{"formula": "ligand redistribution IrF6(g) + Al(CH3)3(g) → Ir(CH3)F5(g) + Al(CH3)2F(g)", "xc": "transition-state theory with Eckart tunneling on PW6B95-D3(BJ)//ωB97X-D3(BJ)", "remark": "not checked against measurements; in ωB97M-V at 300 °C it's limited by collisions, so only an upper bound; overstated, as the saddle lies below the reactants; the pair may be trapped as a complex; strong spin-orbit coupling is left out", "log10 of the bimolecular rate constant in cm³/(molecule·s) at 100 °C (high-pressure limit)": -9.5, "log10 of the bimolecular rate constant in cm³/(molecule·s) at 200 °C (high-pressure limit)": -9.5, "log10 of the bimolecular rate constant in cm³/(molecule·s) at 300 °C (high-pressure limit)": -9.4, "log10 of the bimolecular rate constant in cm³/(molecule·s) at 400 °C (high-pressure limit)": -9.4}
{"formula": "gas-phase reaction [VEt4]2 → 2 VEt4", "xc": "PBE0-D3(BJ)", "remark": "not checked against measurements; a ground state's spin is unsure; a species has a lower, rearranged form; the dimer is a loose pair", "298 K dissociation enthalpy [kJ/mol]": 16.6, "reaction entropy at a temperature of 298 K and a pressure of 1 bar [J/(mol K)]": 175}
{"formula": "sinoite (disilicon dinitride oxide)", "case": "vacant silicon site, spin state with total moment 0 μB for defect charge 0 and 1 μB for defect charge -1, metastable form of the defect at charge -1", "xc": "HSE06 + one-dimensional multiphonon theory", "remark": "one charge is never the lowest (negative U); other routes probably dominate; such values missed their lab check badly, and real capture can be far faster", "direct non-radiative multiphonon capture cross-section for holes at 300 K, defect initially in charge state -1 [cm²]": 1.7e-20, "direct non-radiative multiphonon capture cross-section for holes at 150 K, defect initially in charge state -1 [cm²]": 1.7e-20, "direct non-radiative multiphonon capture cross-section for holes at 450 K, defect initially in charge state -1 [cm²]": 3.8e-20, "direct multiphonon rate coefficient for hole capture at T = 300 K into the defect with initial charge q = -1 [cm³/s]": 1.3e-13, "thermal activation energy of σ_p near 300 K, hole capture by the defect in charge state -1 [eV]": 0.03}
{"formula": "Si•(O₂Si) dangling bond near the Si(110)/SiO2 boundary", "case": "1.4 Å into the amorphous SiO2 from interface 1, total charge 0, reaction: Si-H → bare Si + H on a nearby anion", "xc": "r2SCAN", "remark": "one path at one site in one model; only H's modes are counted; the same calculation in HSE06 missed its lab check", "ZPE correction to the forward barrier (H) [eV]": -0.081, "zero-point energy contribution to the forward reaction barrier for deuterium [eV]": -0.057, "ZPE(transition state) − ZPE(final state) for hydrogen [eV]": -0.163, "ΔZPE‡_rev (D) [eV]": -0.115, "ZPE correction to the reaction energy (H) [eV]": 0.082, "reaction ZPE change, products minus reactants, with D [eV]": 0.058}
{"formula": "gaseous In(NH2)2", "case": "name: diamidoindium", "xc": "binary-encounter-Bethe (BEB) theory on Hartree-Fock orbitals with an ωB97M-V threshold", "remark": "not checked against measurements", "peak electron-impact total ionization cross section (TICS) [Å²]": 9.40, "electron impact energy at maximum σ_ion [eV]": 78}
{"formula": "alpha-quartz SiO2", "sg": "P3221", "case": "C on O's site, charge 0, spin 1, about C1 symmetry, nucleus: C with 2 Si at 1.79 Å, part of the defect and with the most spin", "xc": "r²SCAN on HSE06 geometries", "spin density integrated over the atom's Voronoi cell [electrons]": 1.698}
{"formula": "initially unpassivated aluminum (111) surface with fluorine adsorbed to an areal density of 3.6 atoms/nm²", "case": "removal of one surface atom as AlF(g), cell area 0.83 nm²", "xc": "rev-vdW-DF2//r²SCAN+rVV10", "remark": "not checked against measurements; a rebuilt layer, which a real surface needn't reach; an upper bound", "ΔE_removal at the most favorable site found, with any ligands drawn from the surface [eV]": 1.90}
{"formula": "rutile TiO2", "case": "C2/m phase, (111) film under 50% of the coherent epitaxial strain for RuO2", "xc": "PBEsol", "remark": "not checked against measurements", "total-energy difference (strained minus stress-free cell) [meV per formula unit]": 6.8, "mean in-plane stress (positive for tension) [GPa]": -2.3, "in-plane strain ε_a imposed through the basal lattice constant (tensile > 0) [%]": -1.38, "in-plane misfit strain from the c lattice constant (tensile positive) [%]": 2.63}
{"formula": "gaseous NH3", "xc": "PBE0-D3(BJ)", "N-H bond distance [Å]": 1.01}
{"formula": "diffusion of hydrogen along the Σ3 (111)[1-10] symmetrical tilt grain boundary in body-centered cubic molybdenum", "xc": "PBEsol", "remark": "the same calculation in r2SCAN missed its lab check", "energy barrier for interstitial hydrogen migration parallel to [1-10] [eV]": 0.64, "energy barrier for interstitial hydrogen migration parallel to [11-2] [eV]": 0.64}
{"formula": "amorphous mixed oxide of indium, gallium and zinc in the atomic proportions 2:1:2", "case": "O atom (bonded to 2 In and 2 Zn; 2.47 Å from the defect) at an O vacancy holding two H (charge 0; as two H on metals; the missing O was bonded to 3 In and 1 Ga; nearest metals Ga at 1.9 Å, In at 2.3 Å, In at 2.6 Å, In at 2.6 Å and Ga at 3.3 Å)", "xc": "r2SCAN", "remark": "such values missed their lab check; a learned potential made the glass; the sign means little, as η is near 1", "NQCC C_Q for ¹⁷O [MHz]": 2.03, "electric-field-gradient (EFG) asymmetry η": 0.92}
{"formula": "oxidation of the Si–Ge bond in the SiGe cluster model SiH(GeH3)(OH)-GeH3 by HO2⁻ in water", "case": "3 additional explicit water molecules, 1 M etchant, stepwise oxidation", "xc": "PBE0-D3(BJ)/SMD//B3LYP-D4", "remark": "this method missed its lab check; the change with temperature is unreliable; ωB97M-V's barriers for Ge and SiGe are far above those from measured etch rates", "log10 of the pseudo-first-order Eyring rate constant per bond in s⁻¹ at 80 °C and 1 mol/L etchant": 6.4}
{"formula": "gas-phase dissociation MoCl4(NCMe) → MoCl4 + MeCN", "case": "NCMe: acetonitrile", "xc": "PBE0-D3(BJ)//ωB97X-D3(BJ)", "remark": "not checked against measurements", "dissociation energy at 0 K [eV]": 0.82}
{"formula": "wurtzite-type AlN with lithium substituted on 8.33% and titanium on 16.7% of the cation sites", "case": "relaxed lattice parameters and positions (zero stress), one Al36Ti8Li4N48 SQS, no configurational averaging", "xc": "HSE06", "remark": "this method missed its lab check", "calculated band gap E_g (counting any defect levels) [eV]": 2.21}
{"formula": "monoclinic hafnia", "sg": "P21/c", "case": "nickel at an interstitial site", "xc": "r²SCAN with HSE06 band edges", "remark": "a lower state may be missing", "zero-phonon line (ZPL) for electron capture at q = +2 [eV]": 2.98, "Franck-Condon shift d_FC for capture of an electron by a center of charge +2 [eV]": 1.16, "mean phonon energy ħω for electron capture at q = +2 [meV]": 70, "HR factor S, lower limit (e⁻ capture, charge state +2)": 16.6, "classical barrier height E_b for radiationless electron capture at defect charge +2 [eV]": 0.71, "FWHM at 300 K of the luminescence from electron capture by a centre of charge +2 [eV]": 0.72}
{"formula": "layered perovskite Sr3Ti2O7 (Ruddlesden-Popper type) with Pb occupying 4 of the Sr sites in every 2 formula units", "case": "space group C2/m, lowest-energy configuration sampled, fully relaxed at zero pressure", "xc": "r²SCAN+rVV10", "remark": "not checked against measurements; functionals give different space groups", "average Pb bond length [Å]": 2.471, "d_min of Pb bonds [Å]": 2.379, "effective number of neighbours coordinating lead": 5, "maximum lead offset with respect to its site in the ideal structure [Å]": 0.17, "average Sr bond length [Å]": 2.757, "d_min of Sr bonds [Å]": 2.699}